rVV10 predicts that Hf4Te3Se [I4mm] has a bulk modulus of 48 GPa. Stillinger-Weber (force field) gives ordered HgTe0.25S0.75 [P-43m, No. 215] a bulk modulus of 60 GPa.